Computed values

atomic Br adsorbed on Ir(111), with a quarter layer of O in fcc hollows (2×2), coverage 0.98 per nm² | rev-vdW-DF2 | shortest bond from adsorbate Br to surface Ir: 2.44 Å